First-principles data

Q: What does DFT (r2SCAN) give for interstitial K near the Si4O5N2/Si(001) interface (0.3 Å into the Si from interface 2, bonded to 1 H + 2 N + 6 O at charge +1, bonded to 1 H + 2 N + 2 O + 2 Si at charge -1) (remark: one site in one model; shallow levels aren't counted; its depth differs with its charge)?
A: The single stable charge state over the full range of E_F in the Si gap is 1 e.

Task: estimate the PBEsol with a finer k-mesh on r2SCAN+rVV10 geometries result for the VN/Ga0.67Sc0.33N/VN stack in short circuit ((0001)-oriented wurtzite film, N-terminated (111) electrodes) (8-cation-plane alloy slab with ordered zigzag chains of the minor cation, VN in the NaCl structure epitaxially strained to the slab, atomically abrupt contacts, no domain walls) (remark: the same calculation in HSE06 missed its lab check; an electrode reconstructed).
Answer: n-type SBH (polarization away from the interface) 2.27 eV, electron Schottky barrier height with polarization pointing toward the interface 1.93 eV, hole barrier height for polarization directed away from the interface 0.74 eV and hole Schottky barrier height with polarization pointing toward the interface 1.08 eV

Q: What does DFT (r2SCAN) give for N on O's site next to N on O's site in monoclinic ZrO2 (space group P21/c) (charge +1, at a 3-fold site of O, C1 symmetry, atom: one of the defect's two N, with 1 N, 3 Zr and 3 O as neighbours)?
A: The on-site force constant along the stiffest axis (all other atoms fixed) is 36.7 eV/Å², the on-site force constant along the intermediate principal axis (all other atoms fixed) is 14.8 eV/Å² and the smallest eigenvalue of the on-site force-constant matrix with all other atoms held fixed is 10.2 eV/Å².

Q: What does PW6B95-D3(BJ)//ωB97X-D3(BJ) give for the homogeneous gas-phase step Sc(N(CH3)2)3 + H ⟶ H2 + Sc(CH3NCH2)(N(CH3)2)2 (remark: the same calculation in ωB97M-V missed its lab check on transition metals' reaction enthalpies)?
A: The 298 K reaction enthalpy is -99.8 kJ/mol.

Task: estimate the DFT (r2SCAN) result for a regular silicon-silicon bond with extra nitrogen close to the interface between SiO2 and Si(001) (model 3) (Si side of interface 1, d = 1.6 Å) (remark: one site in one model; its rebonding leaves an atom further out short of a bond; not checked against measurements).
Answer: E_b(N) at constant q = 0 (vs. free N atom, E_b > 0 means bound) 5.71 eV and binding energy E_b with respect to a free N atom (E_F at the Si CBM, E_b > 0 if bound) 5.96 eV

Task: estimate the DFT (r2SCAN) result for a Zn atom (bonded to 5 O; 3.65 Å from the defect) at an O vacancy with one H 2.1 Å away (charge -1; as H on metal; the missing O was bonded to 3 Ga; the metals nearest to the vacant site are Ga at 1.5 Å, Ga at 1.7 Å, Ga at 2.5 Å, Ga at 3.5 Å and Zn at 3.5 Å) in amorphous Ga-Zn-O with Ga:Zn = 5:1 (remark: such values missed their lab check; a learned potential made the glass; metals trap two of the electrons; the sign means little, as η is near 1).
Answer: ⁶⁷Zn quadrupolar coupling constant C_Q -20.9 MHz and EFG tensor asymmetry 0.90

Q: What does DFT (PBEsol) give for polar orthorhombic (Pca21) HfO2 with La on 3.12% of the cation sites, Y on 3.12% of the cation sites and compensating vacancies on 1.56% of the O sites (stress-free, one quasi-random Hf30LaYO63 cell, uniform polarization reversal with oxygen crossing the cation planes, through Pbcm) (remark: the same calculation in r2SCAN+rVV10 missed its lab check; real films switch at far lower fields)?
A: The forward intrinsic coercive field (maximum-slope estimate from the switching path) is 18.4 MV/cm and the backward-switching intrinsic E_c, from the steepest gradient of the energy–polarization path is 18.5 MV/cm.

Q: What does r2SCAN+rVV10 give for the Ru adatom on pseudomorphic 2 ML Cu/Pt(111) (remark: this method missed its lab check on metal adatoms; the adatom is metastable, as it's lower once it enters or rearranges the surface; the adatom is partly embedded, or the surface buckles under it; functionals disagree on its spin; the slab's magnetism may be an artefact; the added element's arrangement is assumed)?
A: The E_ads (vs. isolated atom, negative = bound) is -4.273 eV.